DFT results

1. monoclinic V₂Se (vanadium selenide) [C2/m, No. 12]: HSE calculated band gap 0.0 eV